- TaW4N5 [No. 187], selenium atom occupying a nitrogen lattice site (site 1 of 3), 1 in every 20 substituted: PBEsol electronic DOS in a window of about ±0.4 eV centered on the Fermi energy 0.430 states/eV per atom